Calculated properties

With DFT (r2SCAN), we obtain for RuSn intermetallic (space group P2<sub>1</sub>3) a total magnetic moment per atom of 0.0 μB/atom.